Simulation summary

bare W(110), HfCl4 adsorbed on a full inhibitor layer of trimethoxy(phenyl)silane (bound by SiPh(OMe)3 → SiC9H13O3* + ½ H2; 1.3 per nm²), less one molecule per cell,, 1.48 nm² cell by transition-state theory on optB88-vdW//r2SCAN+rVV10 (remark: not checked against measurements; with estimated vibrations) => activation energy of non-dissociative desorption at 250 °C (Arrhenius) 2.71 eV, decadic logarithm of the molecular desorption rate constant in s⁻¹ at 150 °C -13.9, decadic logarithm of the molecular desorption rate constant in s⁻¹ at 250 °C -7.8, decadic logarithm of the molecular desorption rate constant in s⁻¹ at 350 °C -3.6
OH-terminated amorphous HfO2 (6.7 OH nm⁻²), trimethylindium adsorbed, supercell area of 1.19 nm² by transition-state theory on ωB97M-V//r2SCAN+rVV10 (remark: not checked against measurements; one patch of a glass that a learned potential made) => activation energy of non-dissociative desorption at 250 °C (Arrhenius) 1.15 eV, decadic logarithm of the molecular desorption rate constant in s⁻¹ at 150 °C 4.5, decadic logarithm of the molecular desorption rate constant in s⁻¹ at 250 °C 7.2, decadic logarithm of the molecular desorption rate constant in s⁻¹ at 350 °C 8.9, decadic logarithm of the molecular desorption rate constant in s⁻¹ at 450 °C 10.2
clean ruthenium (0001) surface, MoO2Cl2 adsorbed on a full inhibitor layer of pyridine (bound by pyridine → pyridine*; 2.5 per nm²), supercell area of 1.57 nm² by transition-state theory on r2SCAN+rVV10 (remark: not checked against measurements; the inhibitors move aside, over an unknown barrier; with estimated vibrations) => activation energy of non-dissociative desorption at 400 °C (Arrhenius) 2.32 eV, base-10 logarithm of the Arrhenius A factor for non-dissociative desorption in s⁻¹ at 400 °C 17.4, decadic logarithm of the molecular desorption rate constant in s⁻¹ at 250 °C -5.0, decadic logarithm of the molecular desorption rate constant in s⁻¹ at 400 °C 0.0, decadic logarithm of the molecular desorption rate constant in s⁻¹ at 550 °C 3.2
amorphous SiO2 with 4.1 OH per nm², RuO4 adsorbed on a full inhibitor layer of acetic acid (bound by AcOH + OH* → C2H3O2* + H2O; 3.4 per nm²), 1.45 nm² cell by transition-state theory on rev-vdW-DF2//r2SCAN+rVV10 (remark: not checked against measurements; one patch of a glass that a learned potential made; the slab has a lower form; with estimated vibrations) => activation energy of non-dissociative desorption at 250 °C (Arrhenius) 0.32 eV, decadic logarithm of the molecular desorption rate constant in s⁻¹ at 150 °C 11.5, decadic logarithm of the molecular desorption rate constant in s⁻¹ at 250 °C 12.3, decadic logarithm of the molecular desorption rate constant in s⁻¹ at 350 °C 12.8
clean molybdenum (110) surface, triethylaluminium adsorbed on a full inhibitor layer of (dimethylamino)trimethylsilane (bound by SiMe3(NMe2) → SiC5H14N* + ½ H2; 2.0 per nm²), less one molecule per cell,, supercell area of 1.54 nm² by transition-state theory on rev-vdW-DF2//r2SCAN+rVV10 (remark: not checked against measurements; with estimated vibrations) => activation energy of non-dissociative desorption at 250 °C (Arrhenius) 2.32 eV, decadic logarithm of the molecular desorption rate constant in s⁻¹ at 150 °C -7.7, decadic logarithm of the molecular desorption rate constant in s⁻¹ at 250 °C -2.4, decadic logarithm of the molecular desorption rate constant in s⁻¹ at 350 °C 1.2
clean copper (111) surface, (cyclopentadienyl)tris(dimethylamido)hafnium adsorbed on a full inhibitor layer of ethanethiol (bound by EtSH → C2H5S* + ½ H2; 6.1 per nm²), less one molecule per cell,, supercell area of 1.48 nm² by transition-state theory on optB88-vdW//r2SCAN+rVV10 (remark: not checked against measurements; with estimated vibrations) => activation energy of non-dissociative desorption at 250 °C (Arrhenius) 0.87 eV, decadic logarithm of the molecular desorption rate constant in s⁻¹ at 150 °C 8.7, decadic logarithm of the molecular desorption rate constant in s⁻¹ at 250 °C 10.7, decadic logarithm of the molecular desorption rate constant in s⁻¹ at 350 °C 12.0
model ruthenium native oxide, disordered RuO2 on Ru(0001), OH density 3.8 per nm², acetic acid adsorbed, supercell area of 1.57 nm² by transition-state theory on rev-vdW-DF2//r2SCAN+rVV10 (remark: not checked against measurements; its electronic state is in doubt; one patch of a glass that a learned potential made) => activation energy of non-dissociative desorption at 250 °C (Arrhenius) 1.14 eV, decadic logarithm of the molecular desorption rate constant in s⁻¹ at 150 °C 4.1, decadic logarithm of the molecular desorption rate constant in s⁻¹ at 250 °C 6.7, decadic logarithm of the molecular desorption rate constant in s⁻¹ at 350 °C 8.5, decadic logarithm of the molecular desorption rate constant in s⁻¹ at 450 °C 9.7
amorphous Al2O3 with 7.2 OH per nm², MoOCl4 adsorbed on a full inhibitor layer of acetic acid (bound by AcOH + OH* → C2H3O2* + H2O; 5.4 per nm²), less one molecule per cell,, 1.11 nm² cell by transition-state theory on rev-vdW-DF2//r2SCAN+rVV10 (remark: not checked against measurements; one patch of a glass that a learned potential made; the reference layer relaxed to a lower form; the slab has a lower form; with estimated vibrations) => activation energy of non-dissociative desorption at 400 °C (Arrhenius) 0.66 eV, decadic logarithm of the molecular desorption rate constant in s⁻¹ at 250 °C 10.3, decadic logarithm of the molecular desorption rate constant in s⁻¹ at 400 °C 11.7, decadic logarithm of the molecular desorption rate constant in s⁻¹ at 550 °C 12.6
β-Si3N4(0001) with surface group densities of 6.0 nm⁻² (OH) and 6.0 nm⁻² (NH), tetrakis(dimethylamido)molybdenum adsorbed, supercell area of 1.50 nm² by transition-state theory on optB88-vdW//r2SCAN+rVV10 (remark: not checked against measurements; the slab has a lower form) => activation energy of non-dissociative desorption at 250 °C (Arrhenius) 0.97 eV, decadic logarithm of the molecular desorption rate constant in s⁻¹ at 150 °C 6.2, decadic logarithm of the molecular desorption rate constant in s⁻¹ at 250 °C 8.5, decadic logarithm of the molecular desorption rate constant in s⁻¹ at 350 °C 10.0, decadic logarithm of the molecular desorption rate constant in s⁻¹ at 450 °C 11.0
TiN (100), bare, pivalic acid adsorbed, supercell area of 1.16 nm² by transition-state theory on rev-vdW-DF2//r2SCAN+rVV10 (remark: not checked against measurements) => activation energy of non-dissociative desorption at 250 °C (Arrhenius) 1.10 eV, decadic logarithm of the molecular desorption rate constant in s⁻¹ at 150 °C 4.7, decadic logarithm of the molecular desorption rate constant in s⁻¹ at 250 °C 7.2, decadic logarithm of the molecular desorption rate constant in s⁻¹ at 350 °C 8.9, decadic logarithm of the molecular desorption rate constant in s⁻¹ at 450 °C 10.1
OH-terminated amorphous TiO2 (4.1 OH nm⁻²), MoO2Cl2 adsorbed on a full inhibitor layer of (dimethylamino)trimethylsilane (bound by SiMe3(NMe2) + H* → SiC3H9* + C2H7N; 3.4 per nm²), less one molecule per cell,, supercell area of 1.46 nm² by transition-state theory on HSE06-D3(BJ)//r2SCAN+rVV10 (remark: not checked against measurements; one patch of a glass that a learned potential made; with estimated vibrations) => activation energy of non-dissociative desorption at 400 °C (Arrhenius) 0.95 eV, decadic logarithm of the molecular desorption rate constant in s⁻¹ at 250 °C 9.5, decadic logarithm of the molecular desorption rate constant in s⁻¹ at 400 °C 11.5, decadic logarithm of the molecular desorption rate constant in s⁻¹ at 550 °C 12.8